Within rev-vdW-DF2, trigonal intermetallic MgYAu2Ga2 [#164] is found to have a V/N of 19.2 Å3/atom.

rhombohedral intermetallic Mo2Co3Cu [#166] was studied in GGA-PBEsol, where its magnetization M equals 0.33 μB/atom.

Hf3In [Pm-3n] (at 6 GPa) was studied in MACE-MPA-0 (machine-learned potential), where its V/N equals 20.7 Å3/atom.

Within EAM (force field), hexagonal intermetallic TiCuAl [#194] (remark: doubtful: it relaxed to a cell whose proportions differ from the given one's by over 8%) is found to have a frequency of the lowest Γ-point optical mode (negative values denote imaginary frequencies) of -54.68 cm-1.

tetragonal intermetallic Y4AuZn [#123] was studied in r²SCAN+D3(BJ)+SOC, where its V/N equals 26.3 Å3/atom.

Within HSE, Rb2TiF6 [Fm-3m] is found to have a threshold energy for strong absorption (10 per micrometer) of 7.560 eV, an optical reflectivity at a wavelength of 589 nm of 3.391 %, a refractive index n (λ = 589 nm) of 1.451, a k at 589 nm of 0.000 and a refractive index n (λ = 193 nm) of 1.621.

Within HSE, cubic intermetallic HfZn3 [#221] is found to have a V/N of 16.5 Å3/atom.

Within GGA-PBEsol, orthorhombic S2 Sc2 Te1 [#71] ((100)-plane biaxial strain: +3%) (remark: without LO-TO splitting) is found to have a top zone-centre optical mode of 291 cm-1.